Crystal  System  Theory  Remark  Result
Ta(NMe2)5 adsorbed on α-quartz SiO2(0001) with 9.7 geminal silanols per nm²  coverage 0.70 × 10¹⁴ cm⁻², molecular state  r²SCAN+rVV10  -  shortest nonbonded distance from adsorbate H to surface H 2.28 Å
SiMe2(NMe2)2 adsorbed on diamond(100)-(2×1), with one H on each dimer atom  coverage 0.99 per nm², intact  r²SCAN+rVV10  -  shortest nonbonded distance from adsorbate H to surface H 2.23 Å; largest change in Si-N bond length on adsorption 0.021 Å
acetic acid adsorbed on Si(111), with one H on each top Si atom  coverage 0.87 × 10¹⁴ cm⁻², molecular state  r²SCAN+rVV10  at best metastable, as a reacted form is lower in r2SCAN+rVV10  shortest nonbonded distance from adsorbate H to surface H 1.89 Å; largest change in C-H bond length on adsorption 0.007 Å; largest change in C-O bond length on adsorption -0.005 Å; largest change in O-H bond length on adsorption 0.004 Å
C2H6 on Ge(100)-(2×1) with each dimer atom capped by a single H  coverage 0.78 × 10¹⁴ cm⁻², molecular state  r²SCAN+rVV10  -  shortest nonbonded distance from adsorbate H to surface H 2.44 Å; largest change in C-H bond length on adsorption 0.003 Å; largest change in C-C bond length on adsorption -0.001 Å
SiH(NMe2)3 adsorbed on θ-TaN(0001), with a full layer of NH in the places of the next N  coverage 1.12 × 10¹⁴ cm⁻², molecular state  r²SCAN+rVV10  an idealized termination  shortest nonbonded distance from adsorbate H to surface H 2.01 Å; largest change in Si-N bond length on adsorption 0.010 Å
Ru(EtCp)2 adsorbed on β-Si3N4(0001) with 6.0 NH2 and 6.0 NH per nm²  coverage 0.67 × 10¹⁴ cm⁻², molecular state  r²SCAN+rVV10  -  shortest nonbonded distance from adsorbate H to surface H 1.93 Å
adsorbed Si3H8 on hydroxylated alpha-Al2O3(0001), 15.3 bridging OH/nm²  coverage 0.73 × 10¹⁴ cm⁻², molecular state  r²SCAN+rVV10  -  shortest nonbonded distance from adsorbate H to surface H 1.88 Å; largest change in Si-Si bond length on adsorption 0.010 Å
ZrCp(NMe2)3 adsorbed on AlN(0001), with NH2 on three in four of the top Al atoms and NH3 on the rest  coverage 1.00 × 10¹⁴ cm⁻², molecular state  r²SCAN+rVV10  the slab has an unscreened polarization field  shortest nonbonded distance from adsorbate H to surface H 2.09 Å; largest change in Zr-C bond length on adsorption -0.054 Å; largest change in Zr-N bond length on adsorption 0.033 Å
SiH3(NiPr2) on NH-terminated TiN(111), with 1 ML NH in the next-layer N sites  coverage 1.08 × 10¹⁴ cm⁻², molecular state  r²SCAN+rVV10  an idealized termination  shortest nonbonded distance from adsorbate H to surface H 2.08 Å
MeSO3H adsorbed on Si0.5Ge0.5(100)-(2×1), with one H on each dimer atom  coverage 0.82 per nm², intact  r²SCAN+rVV10  one random arrangement of the alloy  shortest nonbonded distance from adsorbate H to surface H 1.66 Å; largest change in S-O bond length on adsorption -0.015 Å; largest change in O-H bond length on adsorption 0.013 Å
atomic H adsorbed on 4H-SiC(0001), with one OH on each top Si atom  surface coverage 1.02 /nm²  r²SCAN+rVV10  an idealized termination  shortest nonbonded distance from adsorbate H to surface H 2.33 Å